Simulation summary

β-SiC, +1% biaxial strain in the (110) plane by PBEsol => strain energy 3.562 meV/atom, average of the two in-plane principal stresses (tension taken as positive) 5.438 GPa
SrLaAuGa (space group F-43m, No. 216) by PET-OMat-S (machine-learned potential) => VRH shear modulus G 18.52 GPa, E_Hill 49.24 GPa, elastic modulus C11 64.47 GPa, elastic modulus C12 40.10 GPa, elastic modulus C44 24.51 GPa, polycrystalline Poisson's ratio ν (Hill average) 0.330